First-principles data

## Mg2GeSiP4 (space group #82)
GLLB-SC results
remark: doubtful
electron band mass: 0.63 m_e

## KLaO2 (space group #166)
r2SCAN+D3(BJ) results
electron band mass: 0.81 m_e

## Ca2Zn2Sb2O (space group #194)
r²SCAN results
electron band mass: 0.31 m_e

## PoCl (space group C2/m)
HSE06+D3(BJ) results
electron band mass: 0.23 m_e

## GaAl3Sb2As2 (space group #25)
HSE results
electron band mass: 0.14 m_e

## Ba2SrB2O6 (space group #166)
r²SCAN results
electron band mass: 0.56 m_e

## half-Heusler HfPtPb
GGA-PBEsol results
electron band mass: 0.71 m_e

## BeCdSe2 (space group #122)
r²SCAN results
electron band mass: 0.18 m_e

## InAl2AsPSb (space group #5)
r²SCAN results
electron band mass: 0.13 m_e

## Rb2Na4Ag2SO3 (space group Pm)
HSE results
electron band mass: 0.65 m_e

## Mg3CdTeS3 (space group #160)
r²SCAN results
electron band mass: 0.27 m_e

## LiAg4Br5 (space group #87)
r²SCAN results
electron band mass: 0.25 m_e

## ordered In0.375Ga0.625N (space group #156)
DFT-LDA results
electron band mass: 0.08 m_e

## CsRbThSrS4 (space group #10)
GGA-PBEsol results
electron band mass: 0.65 m_e

## Be3Zn5S8 (space group P3m1)
r²SCAN results
electron band mass: 0.28 m_e

## Cd4SSe2Te (space group #38)
r²SCAN results
electron band mass: 0.10 m_e

## TiSi4C5 (space group #156)
DFT-LDA results
electron band mass: 0.54 m_e

## SrMg5N2Sb2 (space group I4/mmm)
rSCAN results
electron band mass: 0.12 m_e

## K2CaCdP2 (space group #115)
SCAN+rVV10 results
electron band mass: 0.18 m_e

## Na2Ga2Se3Te (space group #5)
GGA-PBEsol results
electron band mass: 0.20 m_e

## PbMg2ZnSeTe3 (space group Amm2)
r²SCAN results
electron band mass: 0.25 m_e

## Ag2SiS3 (space group #9)
GGA-PBEsol results
electron band mass: 0.19 m_e

## ZnSiN2 (space group #166)
TASK results
electron band mass: 0.44 m_e

## ZrTaO4F (space group #17)
GGA-PBEsol results
remark: doubtful: two programs disagree under PBEsol
electron band mass: 1.47 m_e